- α-silver antimony sulfide (space group C2/c): TASK calculated TASK lowest direct band gap minus fundamental band gap 0.16 eV
- Sn2Ti3O10 (space group P1): TASK calculated TASK lowest direct band gap minus fundamental band gap 0.00 eV
- AlCuSeS (space group I2_12_12_1): TASK calculated TASK lowest direct band gap minus fundamental band gap 0.02 eV
- Mo2Ca5N7 (space group P-1): TASK calculated TASK lowest direct band gap minus fundamental band gap 0.01 eV
- NaAsS2 (space group P21/c): TASK calculated TASK lowest direct band gap minus fundamental band gap 0.07 eV
- InScTe3 (space group Cmc2_1): TASK calculated TASK lowest direct band gap minus fundamental band gap 0.14 eV
- GaCd2CuSe4 (space group I-42m): TASK calculated TASK lowest direct band gap minus fundamental band gap 0.00 eV
- 3R-silver indium oxide: TASK calculated TASK lowest direct band gap minus fundamental band gap 0.75 eV
- Ga2Mg2Te5 (space group P-3m1): TASK calculated TASK lowest direct band gap minus fundamental band gap 0.00 eV
- Rb2SiP2 (space group Ibam): TASK calculated TASK lowest direct band gap minus fundamental band gap 0.59 eV
- SnLu2O5 (space group Cmcm): TASK calculated TASK lowest direct band gap minus fundamental band gap 0.14 eV
- Sr5P8 (space group C2/m): TASK calculated TASK lowest direct band gap minus fundamental band gap 0.10 eV
- Li2ZnGeSe4 (space group Pc): TASK calculated TASK lowest direct band gap minus fundamental band gap 0.15 eV
- cesium strontium iodide (CsSrI3) (space group Cmcm): TASK calculated TASK lowest direct band gap minus fundamental band gap 0.11 eV
- Ruddlesden-Popper ZrBa2O4: TASK calculated TASK lowest direct band gap minus fundamental band gap 0.13 eV
- ZrGe2O6 (space group P4_2/mnm): TASK calculated TASK lowest direct band gap minus fundamental band gap 0.00 eV